strontium hexafluorogermanate (space group R-3m, rhombohedral); SCAN; hole effective mass (harmonic mean over directions): 2.750 m₀
KGaSnS4 (space group I-4, tetragonal); PBEsol+D3(BJ) (remark: doubtful); hole effective mass (harmonic mean over directions): 2.688 m₀
CsIBr6 (space group C2/m, monoclinic); TM (remark: doubtful); hole effective mass (harmonic mean over directions): 0.510 m₀
PbZn6S7 (space group R3m, rhombohedral), in the CdZn6S7 lattice; DFT-PBEsol; hole effective mass (harmonic mean over directions): 0.734 m₀